Calculated properties

We ran r2SCAN+rVV10 on a surface Pd atom (bonded to H and 9 Pd; level with the adsorbate-free surface's top heavy atom; one of 6 alike) beside reacted SiH3(NiPr2) (split into C6H14NSi (on Pd) and 3 × H (on Pd)) on bare Pd(111) surface (coverage 0.95 per nm²) (remark: other products may be lower) and found that its bond length Pd-H is 1.79 Å, its shortest bond length Pd-Pd is 2.69 Å and its longest bond length Pd-Pd is 2.80 Å.